Calculated properties

## Ga2AlAs3 (space group P3m1), (11-20) surface, 6.1 Å film
SCAN results
theoretical band gap: 0.53 eV

## Au2KNa (space group P4/mmm, tetragonal), (110)-oriented surface, 8.0 Å slab
LDA results
WF: 3.59 eV

## MoS2Se2V (space group P-6m2, hexagonal), sulfur-site chlorine (Cl_S), x_Cl = 25%
PBE+D3(BJ) results
density of states N(E) averaged over approximately E_F ± 0.4 eV: 0.281 states/eV per atom
spin polarization near the Fermi level: -16.58 %
cell spin magnetic moment: 0.692 Bohr magnetons
largest atomic spin magnetic moment: 0.659 Bohr magnetons

## CHf (space group P63mc, hexagonal), (11-20)-oriented surface, 5.7 Å slab
PBEsol results
electron affinity (EA): 3.41 eV